An atomically thin sheet of Bi2SeTe2 (bilayer, 0° twist, Te atop Te) was studied in MS2 (remark: doubtful), where its electron affinity equals 5.2 eV.